We ran DFT-r2SCAN on Mg3TeO6 (magnesium orthotellurate) (R3) (at a temperature of 600 K) and found that its a-axis lattice thermal conductivity is 5.4 W/m-K, its lattice thermal conductivity along the b axis is 5.4 W/m-K and its lattice thermal conductivity along the c axis is 5.1 W/m-K. We ran r²SCAN+U on gallium tin molybdenum oxide (GaSnMoO6) (P42nm) (at a temperature of 600 K) and found that its a-axis lattice thermal conductivity is 6.5 W/m-K, its lattice thermal conductivity along the b axis is 6.5 W/m-K and its lattice thermal conductivity along the c axis is 7.5 W/m-K. When PtFeSbO6 (P-31c) (at a temperature of 300 K) is calculated with r²SCAN+U, the lattice thermal conductivity is 14 W/m-K, the isotopically pure lattice thermal conductivity is 14 W/m-K, the polycrystalline lattice thermal conductivity (100 nm grain size) is 8.3 W/m-K, the phonon thermal diffusivity D_ph is 5.0 mm²/s, the isochoric heat capacity Cv is 2.75 MJ/(m³ K) and the heat-capacity-weighted anharmonic phonon linewidth as a percentage of frequency is 0.80. When NaBa3TaS6 (R-3c) (at 300 K) is calculated with r²SCAN+rVV10, the lattice thermal conductivity is 1.7 W/m-K, the isotopically pure lattice thermal conductivity is 1.7 W/m-K, the polycrystalline lattice thermal conductivity (100 nm grain size) is 1.2 W/m-K, the phonon thermal diffusivity D_ph is 1.1 mm²/s, the isochoric heat capacity Cv is 1.49 MJ/(m³ K) and the heat-capacity-weighted anharmonic phonon linewidth as a percentage of frequency is 3.1. When calcium niobium oxide (CaNbO3) (Pnma) (at a temperature of 300 K) is calculated with DFT-r2SCAN, the lattice thermal conductivity is 5.8 W/m-K, the isotopically pure lattice thermal conductivity is 5.8 W/m-K, the polycrystalline lattice thermal conductivity (100 nm grain size) is 4.5 W/m-K, the phonon thermal diffusivity D_ph is 2.1 mm²/s, the isochoric heat capacity Cv is 2.73 MJ/(m³ K) and the heat-capacity-weighted anharmonic phonon linewidth as a percentage of frequency is 2.1. When ZnGeAsP (R3m) (at a temperature of 600 K) is calculated with DFT-r2SCAN (remark: metallic, and in good metals electrons carry most of the heat; the lattice part leaves out scattering by electrons, so may be too high), the lattice thermal conductivity is 9.7 W/m-K, the isotopically pure lattice thermal conductivity is 10 W/m-K, the polycrystalline lattice thermal conductivity (100 nm grain size) is 5.5 W/m-K, the phonon thermal diffusivity D_ph is 5.2 mm²/s, the isochoric heat capacity Cv is 1.89 MJ/(m³ K) and the heat-capacity-weighted anharmonic phonon linewidth as a percentage of frequency is 1.6. We ran DFT-r2SCAN on Ca2CuO2Cl2 (I4/mmm) (at 300 K) and found that its lattice thermal conductivity is 2.6 W/m-K, its isotopically pure lattice thermal conductivity is 2.7 W/m-K, its polycrystalline lattice thermal conductivity (100 nm grain size) is 2.3 W/m-K, its phonon thermal diffusivity D_ph is 1.2 mm²/s, its isochoric heat capacity Cv is 2.27 MJ/(m³ K) and its heat-capacity-weighted anharmonic phonon linewidth as a percentage of frequency is 6.5. We ran r²SCAN+U on tavorite lithium iron phosphate hydroxide (at a temperature of 300 K) and found that its a-axis lattice thermal conductivity is 5.7 W/m-K, its lattice thermal conductivity along the b axis is 6.7 W/m-K and its lattice thermal conductivity along the c axis is 5.5 W/m-K. When Fe4TeSe3 (Amm2) (at 300 K) is calculated with r²SCAN+rVV10, the a-axis lattice thermal conductivity is 7.3 W/m-K, the lattice thermal conductivity along the b axis is 5.8 W/m-K and the lattice thermal conductivity along the c axis is 1.6 W/m-K. We ran r²SCAN+rVV10 on ordered In0.25Ga0.75Sb (P-43m) (at a temperature of 600 K) and found that its lattice thermal conductivity is 7.3 W/m-K, its isotopically pure lattice thermal conductivity is 7.3 W/m-K, its polycrystalline lattice thermal conductivity (100 nm grain size) is 3.8 W/m-K, its phonon thermal diffusivity D_ph is 5.3 mm²/s, its isochoric heat capacity Cv is 1.37 MJ/(m³ K) and its heat-capacity-weighted anharmonic phonon linewidth as a percentage of frequency is 1.5. We ran DFT-r2SCAN on strontium niobium oxide (SrNb2O4) (Pbcm) (at a temperature of 600 K) and found that its a-axis lattice thermal conductivity is 14 W/m-K, its lattice thermal conductivity along the b axis is 4.1 W/m-K and its lattice thermal conductivity along the c axis is 12 W/m-K. When yttrium scandium nitride (YSc2N3) (P-3m1) (at a temperature of 600 K) is calculated with DFT-r2SCAN, the a-axis lattice thermal conductivity is 7.7 W/m-K, the lattice thermal conductivity along the b axis is 7.7 W/m-K and the lattice thermal conductivity along the c axis is 7.1 W/m-K.